Compound; Symmetry; System; experiment; Theory; Remark; Result
(001) Pt2YMg4 surface; P4_2/mnm; 4.4 Å thick layer; -; vdW-DF; doubtful; density of states within about 0.2 eV of the Fermi level 0.704 states/eV per atom
TiVInC; P63mc; (10-10) surface, 13.2 Å film; -; PBEsol; -; "mean distance to the nearest neighbour 2.219 Å; distance between the film's outermost nuclei 13.94 Å; shortest distance between two atoms 1.952 Å"
Pt3SSe2Te3; Cm; neutral missing Se atom (site 2 of 2), 27-atom simulation cell; -; optB86b-vdW; -; density of states within about 0.4 eV of the Fermi level 0.368 states/eV per atom
ScPS4; P-1; sheet, 2 layers; -; PET-OMat-S+D3(BJ) (machine-learned potential); -; cleavage energy 0.33 J/m²
(110) FeSi surface; Pm-3m; 13.5 Å thick layer; bulk FeSi (B20, P213): band gap 0.05 eV (at low temperature, approximate); WC; -; calculated band gap 0.00 eV
Mo5B2P; Fmmm; As on the P site, 1 in every 4 substituted; -; HSE06; -; substitution energy 1.14 eV
TiZrHf3N5; R3m; C on the N site (site 2 of 5), 1 in every 20 substituted; -; PBEsol; -; substitution energy 1.49 eV
Zn4Pt5Mg; P4/mmm; -; -; PBEsol; -; volume 14.2 Å³ per atom
PuPt5; F-43m; Ni substituting for Pt (6-fold site), 1 in 20; -; PBEsol; not the ground state; "density of states within about 0.4 eV of the Fermi level 1.757 states/eV per atom; spin polarisation near the Fermi level 61.93 %; net spin moment of the cell 15.26 μB; largest spin moment on one atom 4.573 μB"
(10-10) CuRh3Fe2 surface; P-3m1; 3.6 Å thick layer; -; PBEsol; -; work function 4.68 eV
ZnMoZrHf; P4mm; -; -; MACE-MPA-0 (machine-learned potential); -; bulk modulus 117 GPa
Sr2O5I; C2; (001) surface, 11.3 Å film; -; PBEsol; -; work function 3.72 eV